First-principles data

Our DFT code (r2SCAN) predicts that 10^18.83 cm⁻³ Be-doped GaSb from growth at 400 °C and anion share 0.6 has a common logarithm of the number of holes per cubic centimeter of 18.83, an acceptor transition level relative to the VBM of 0.00997 eV and a chemical-potential supersaturation of -0.431 eV.

VASP (PBEsol) predicts that SiGe grown at 900 °C with 5% Ge and B doping of 10^18.5 cm⁻³ has a common logarithm of the number of holes per cubic centimeter of 18.50, an acceptor transition level relative to the VBM of 0.0253 eV and a chemical-potential supersaturation of -0.295 eV.

VASP (PBEsol with hybrid band edges) gives 10^17.2 cm⁻³ Mg-doped GaAs from growth at 800 °C and anion share 0.9 a common logarithm of the number of holes per cubic centimeter of 17.10, a log₁₀(compensating charge density/cm⁻³) of 16.37 and a chemical-potential supersaturation of -0.700 eV.

HSE (33% exact exchange) defect energies in mass action gives 10^18.7 cm⁻³ Li-doped SnO from growth at 520 °C and anion share 1 a common logarithm of the number of holes per cubic centimeter of 18.59, a log₁₀(compensating charge density/cm⁻³) of 13.05, a log₁₀(solubility/cm⁻³) of 19.30 and a chemical-potential supersaturation of -0.147 eV.

Our DFT code (r2SCAN) predicts that ZnTe, doped with 10^17 cm⁻³ P and 10^17.5 cm⁻³ S, grown at 900 °C with anion share 0.2 has a common logarithm of the number of holes per cubic centimeter of 17.80, a log₁₀(compensating charge density/cm⁻³) of 12.03 and a chemical-potential supersaturation of -0.825 eV.

VASP (PBEsol with hybrid band edges) gives CuScO2 grown at 1100 °C (anion share 0.7, Cu share 1) with Mg at a doping level of 10^19.85 cm⁻³ a common logarithm of the number of holes per cubic centimeter of 17.26 and a chemical-potential supersaturation of -0.420 eV.

VASP (PBEsol with hybrid band edges) predicts that 4H-SiC with aluminum doping of 10^17.7 cm⁻³ for a growth temperature of 1600 °C and an anion share of 1 has a common logarithm of the number of holes per cubic centimeter of 15.69, a log₁₀(compensating charge density/cm⁻³) of 12.76 and a chemical-potential supersaturation of -1.18 eV.

Our DFT code (r2SCAN) predicts that WS2, doped with 10^20.32 cm⁻³ Nb, grown at 1100 °C with anion share 0.85 has a common logarithm of the number of holes per cubic centimeter of 20.32, an acceptor transition level relative to the VBM of 0.110 eV, a log₁₀(solubility/cm⁻³) of 20.87 and a chemical-potential supersaturation of -0.401 eV.